{"compound": "cubic MgO (110) slab model (rock salt, Fm-3m, 5 cation layers, no substrate)", "system": "clean surface", "method": "r2SCAN+rVV10", "remark": "not checked against measurements", "surface energy γ (mean of both faces) [J/m2]": 2.72, "energy relative to the bulk rock salt (Fm-3m) phase [meV per cation]": 840.8, "magnitude of the vacuum-level offset between the two faces [eV]": 0.00}
{"compound": "gas-phase reaction ScCl2(OEt) → ScCl2 + OEt", "method": "a collision-limit estimate on ωB97M-V//PBE0-D3(BJ)", "remark": "not checked against measurements; unsure, as CCSD(T) disagrees", "upper-limit estimate of log10(k_∞ / s⁻¹) at T = 200 °C": -33.9, "upper-limit estimate of log10(k_∞ / s⁻¹) at T = 300 °C": -24.7, "upper-limit estimate of log10(k_∞ / s⁻¹) at T = 400 °C": -18.3}
{"compound": "rutile TiO2", "space_group": "P42/mnm", "system": "Br on O's site, in the growth that favours it most, with chemical potentials relative to the elements of -1.1 eV for Br and -3.71 eV for O", "method": "r2SCAN with HSE06 band edges", "remark": "not converged with the cell's size; not checked against measurements", "formation energy E_f of the defect with charge +1 for a Fermi level at the top of the valence band [eV]": 0.17, "defect formation energy at mid-gap [eV]": 1.85}
{"compound": "Be-doped zincblende GaN (18.8% cation substitution) with charge-compensating vacancies on 6.25% of the N sites", "system": "unstressed, disorder represented by a single Ga39Be9N45 quasirandom cell", "method": "r2SCAN+rVV10", "effective coordination of Ga atoms": 3.8, "average first-shell bond length of Ga [Å]": 1.930, "effective coordination of Be atoms": 3.3, "average first-shell bond length of Be [Å]": 1.727, "effective coordination of N atoms": 3.8, "average first-shell bond length of N [Å]": 1.882}